DFT results

GGA-PBEsol run on Pd, (10-10) film, about 9 Å thick, with Ni for the outermost Pd finished: magnetic moment = 0.52 μB per atom
vdW-DF-cx run on NbVO4 in #22 finished: magnetic moment = 0.31 μB per atom
BLYP run on NiCoMn2 in #123 finished: magnetic moment = 2.15 μB per atom
GGA-PBEsol run on Cu2Sb-type MnAlGe in P4/nmm finished: magnetic moment = 0.58 μB per atom [experiment: saturation moment per atom = 0.567 μB (Cu2Sb type)]
GGA-PBEsol run on CrTiO4(100) surface in #65, d_slab = 6.4 Å finished: magnetic moment = 0.33 μB per atom
GGA-PBE run on Co2Fe(0001) surface in #164, d_slab = 12.1 Å finished: magnetic moment = 1.91 μB per atom
r²SCAN run on GeCr2SiTe6 in R3, sheet, 1 layer finished: magnetic moment = 0.60 μB per atom
rVV10 run on ZnMnCl4 in #12, atomically thin sheet, 2-layer finished: magnetic moment = 0.83 μB per atom
LAK run on GaAl2GdO6 in #8 finished: magnetic moment = 0.70 μB per atom
DFT-LDA run on NiPd(10-10) surface in #166, d_slab = 6.1 Å finished: magnetic moment = 0.55 μB per atom
GGA-PBEsol run on Ni4Co3FeB4 in #38 finished: magnetic moment = 0.35 μB per atom
GGA-PBEsol run on MnVB in #69 finished: magnetic moment = 0.13 μB per atom